{"formula": "HfTeSe", "case": "2D sheet", "xc": "DFT-LDA", "remark": "doubtful: it includes the strain energy of another functional's geometry", "energy of mixing from HfSe2 and HfTe2 as such sheets [meV/atom]": 7.993}